DFT results

H-decorated N_Si near the interface of SiO2 on Si(001), interface model 3, 3.9 Å from interface 1 on the Si side; r²SCAN (remark: one site in one model; shallow levels aren't counted); stable charge across the gap of Si: 0.00 e